At the non-spin-polarized r²SCAN+rVV10//rev-vdW-DF2 level, the SiF<sub>4</sub>* → SiF<sub>3</sub>* + F* step on a NiSi(010) slab (remark: the same calculation in rev-vdW-DF2 missed its lab check; these minima needn't be the lowest) shows a forward barrier from the local minimum just before the transition state of 0.690 eV and a reverse barrier from the local minimum just after the transition state of 1.625 eV.

According to non-spin-polarized r²SCAN+rVV10//rev-vdW-DF2, the reaction MoO2Cl2* + SiH3* → MoO2Cl* + SiH3Cl* on Mo5Si3(110) (remark: the same calculation in rev-vdW-DF2 missed its lab check; these minima needn't be the lowest) has a forward barrier from the local minimum just before the transition state of 0.398 eV and a reverse barrier from the local minimum just after the transition state of 0.597 eV.